## ScAl [Pm-3m], Mg on Al's site
optB86b-vdW on r²SCAN geometries results
remark: not checked against measurements
solution energy (against bulk Mg and bulk Al): 0.58 eV

## Ti2AlN [No. 194], chlorine in an interstitial position, most stable position, Cl coordination: 2 Ti + 3 Al, Cl source: Cl2(g)
RPBE on rescaled r²SCAN geometries results
remark: not checked against measurements
solution energy (without zero-point energy): 2.34 eV
solution energy (with zero-point energy from r2SCAN): 2.38 eV

## Ni2Si (dinickel silicide) [No. 62], zirconium on the nickel site, lowest-energy inequivalent site
PBEsol on r²SCAN geometries results
remark: not checked against measurements
solution energy (against bulk Zr and bulk Ni): 1.09 eV

## Ta4N3 [No. 139], magnesium in an interstitial position, ordered-vacancy NaCl-type structure
PBEsol on r²SCAN geometries results
remark: not checked against measurements
solution energy (against bulk Mg): 7.83 eV

## amorphous GeSe2 with one added Rh atom, q = -1, EF = Eg/2 above the VBM, average of the lowest-energy sites of all cells
HSE06 on r²SCAN geometries results
remark: not checked against measurements; a learned potential made the glass; the guest binds to a flaw of the glass in some cells
solution energy (against a free Rh atom): -5.34 eV

## NiSi2 [Fm-3m], Pt on Ni's site
DFT (r2SCAN) results
remark: not checked against measurements
solution energy (against bulk Pt and bulk Ni): 0.06 eV

## PtAl2 (platinum dialuminide) [No. 225], one P atom captured by the Al monovacancy, P with 4 Pt and 6 Al neighbors, incl. vacancy formation, μ_P from PH3 with H2 released, μ_Al from pure Al
DFT (r2SCAN) results
remark: not checked against measurements
solution energy (without zero-point energy): 0.90 eV
solution energy (with zero-point energy): 0.70 eV

## TaN (tantalum nitride) [No. 189], zirconium on the tantalum site, lowest-energy inequivalent site
PBEsol on r²SCAN geometries results
remark: not checked against measurements; may not be converged with the cell's size
solution energy (against bulk Zr and bulk Ta): -1.37 eV

## MoP (molybdenum phosphide) [No. 187], rhodium on the phosphorus site, element-rich limits at μi = μi(pure element) or where a vacancy formation energy reaches zero, other compounds neglected
DFT (r2SCAN) results
remark: not checked against measurements
solution energy (Mo-rich, Rh from bulk Rh): 2.19 eV
solution energy (P-rich, Rh from bulk Rh): 3.60 eV

## an extra Ir atom in amorphous Nb2O5, charge +2, Fermi level at mid-gap, mean over cells' lowest sites
r²SCAN+rVV10 on r²SCAN geometries results
remark: not checked against measurements; a learned potential made the glass; charge or spin leaves the guest in some cells; the glass settled further in some cells
solution energy (against bulk Ir): 1.63 eV
solution energy (against a free Ir atom): -5.94 eV

## RuSi (ruthenium monosilicide) [No. 221], copper in an interstitial position
optB86b-vdW on r²SCAN geometries results
remark: not checked against measurements
solution energy (against bulk Cu): 5.91 eV

## HfN (hafnium nitride) [No. 225], one P atom captured by the Hf monovacancy, P coordinated by 1 N, vacancy formation energy included, P referenced to P2 gas and removed Hf to elemental Hf
PBEsol on rescaled r²SCAN geometries results
remark: not checked against measurements
solution energy (without zero-point energy): 4.52 eV
solution energy (with zero-point energy from r2SCAN): 4.56 eV

## IrO2 (iridium oxide) [No. 136], potassium on the iridium site
DFT (r2SCAN) results
remark: not checked against measurements
solution energy (against bulk K and bulk Ir): 2.96 eV

## interstitial Au solute atom in hydrogenated amorphous silicon carbonitride SiCN:H (39% H), q = +1, EF = Eg/2 above the VBM, average of the lowest-energy sites of all cells
PBEsol on r²SCAN geometries results
remark: not checked against measurements; the glass is a bond-switching model
solution energy (against bulk Au): 2.07 eV
solution energy (against a free Au atom): -1.67 eV

## single Ag impurity in porous organosilicate glass (SiCOH) with methyl groups numbering two-thirds of the Si atoms, q = -1, EF = Eg/2 above the VBM, average of the lowest-energy sites of all cells
PBEsol on r²SCAN geometries results
remark: not checked against measurements; the glass is a bond-switching model
solution energy (against bulk Ag): 3.99 eV
solution energy (against a free Ag atom): 0.90 eV

## amorphous TaB2 with one added B atom, optimized from starting points in the largest free-volume pockets, avg. over sites
PBEsol on r²SCAN geometries results
remark: not checked against measurements; a learned potential made the glass
solution energy (against bulk B): 0.20 eV

## an extra Ni atom in densified amorphous SiO2, charge 0, mean over cells' lowest sites
HSE06 on r²SCAN geometries results
remark: not checked against measurements; the glass is a bond-switching model
solution energy (against a free Ni atom): -0.96 eV

## VN (vanadium nitride) [No. 187], lithium on the vanadium site
DFT (r2SCAN) results
remark: not checked against measurements
solution energy (against bulk Li and bulk V): 2.94 eV

## HfB2 (hafnium diboride) [No. 191], niobium in an interstitial position
optB86b-vdW on r²SCAN geometries results
remark: not checked against measurements; may not be converged with the cell's size; it pushes an atom of B off its site
solution energy (against bulk Nb): 14.09 eV

## Ni3Si (trinickel silicide) [No. 221], platinum on the nickel site
RPBE on r²SCAN geometries results
remark: not checked against measurements
solution energy (against bulk Pt and bulk Ni): 0.12 eV

## RuTi [Pm-3m], Re on Ru's site, rich limits set by the pure elements or spontaneous vacancies, ignoring other compounds
DFT (r2SCAN) results
remark: not checked against measurements
solution energy (Ru-rich, Re from bulk Re): 0.50 eV
solution energy (Ti-rich, Re from bulk Re): -1.20 eV

## NbAl3 [I4/mmm], P trapped at a vacancy of Nb, P next to 8 Al, including the vacancy's formation, P taken from PH3 with release of H2, removed Nb referred to the pure element
DFT (r2SCAN) results
remark: not checked against measurements
solution energy (without zero-point energy): 3.24 eV
solution energy (with zero-point energy): 3.05 eV

## ZrC (zirconium carbide) [No. 225], gold on the zirconium site
optB86b-vdW on r²SCAN geometries results
remark: not checked against measurements
solution energy (against bulk Au and bulk Zr): 6.90 eV

## amorphous W4N with one added Mg atom, optimized from starting points in the largest free-volume pockets, avg. over sites
DFT (r2SCAN) results
remark: not checked against measurements; a learned potential made the glass; the glass settled further at some sites
solution energy (against bulk Mg): 1.30 eV